bare (111) face of copper, reaction HBpin → C6H12BO2* + H* (by C-H scission; HBpin = pinacolborane), cell footprint 0.88 nm² / RPBE//r²SCAN+rVV10 (remark: not checked against measurements) / reaction energy (from the separated reactants to the adsorbed products): 1.90 eV
the gas-phase reaction SiH3F → SiH2F + H / a collision-limit estimate on ωB97M-V//PBE0-D3(BJ) with Lindemann falloff (remark: not checked against measurements) / log10 of an upper bound on the rate constant in s⁻¹ (300 °C, in 100 Pa of N2): -21.9
amorphous ternary oxide containing indium and zinc in a mole ratio of 1 to 5, O atom (bonded to 4 Zn; 3.30 Å from the defect) at interstitial H (charge -1; as a hydroxyl; nearest metals Zn at 2.4 Å, Zn at 2.4 Å, Zn at 2.6 Å, Zn at 2.8 Å and Zn at 2.9 Å) / HSE06 on r²SCAN geometries (remark: such values missed their lab check; a learned potential made the glass; it may ionize in a larger cell; metals trap two of the electrons, and in HSE06 such forms are almost never as stable as charge +1; includes a lasting rearrangement of the glass) / quadrupole coupling C_Q of ¹⁷O: 1.10 MHz
unsupported (011) nanosheet comprising 7 cationic layers of orthorhombic Pca21-HfO2, bulk P ∥ c, clean slab / r²SCAN+rVV10 (remark: not checked against measurements; includes the effect of the field from its faces' net charge; it may have no barrier to the lower form; only metastable) / excess stress per face along the cell's 5.22 Å edge (positive if tensile): -1.37 N/m / excess stress per face perpendicular to the cell's 5.22 Å edge (positive if tensile): 3.01 N/m / magnitude of the shear excess stress per face along the cell's 5.22 Å edge: 1.48 N/m